Computed values

crystal  space group  method  result
La2Sc2Si2C  I4/mmm  r2SCAN meta-GGA  sunlight absorbed by an opaque piece 54 %; daylight through a 10 nm film 35 %; width of hyperbolic range 0.00 eV; mean interband ε2 from 800 to 2500 nm 20
SrY5Zn6  Cmmm  r2SCAN meta-GGA  permittivity at 633 nm (ε1) 0.92; permittivity at 633 nm (ε2) 18